Calculated properties

Crystal	System	Functional	Remark	Segregation energy from a substitutional site in bulk Al3Sc (negative if bound) (most stable site) [eV]
Cl substituting for Al at the Σ5 (210)[001] symmetric tilt grain boundary in L12 Al3Sc	one solute atom per 1.12 nm²	RPBE	not checked against measurements	-1.27